Computed values

[rev-vdW-DF2] AlH3(N(CH3)3) adsorbed on Al-terminated θ-CuAl2(001) precovered with 1.1 dmap per nm², 1.83 nm² cell, dmap: 1-dimethylamino-2-propoxide (remark: the surface itself rearranges): nearest surface Cu distance from adsorbate Al = 2.60 Å, nearest-neighbour distance from adsorbate Al to surface Al = 2.62 Å, nearest surface Al distance from adsorbate H = 1.74 Å, length of the Al–N bond in the adsorbed state = 2.16 Å, length of the C–N bond in the adsorbed state = 1.48 Å, d_max(Al-H) within the adsorbate = 1.82 Å
[rev-vdW-DF2] Al(CH3)3 on Cu(111): nearest surface Cu distance from adsorbate Al = 2.71 Å, d_max(Al-C) within the adsorbate = 2.01 Å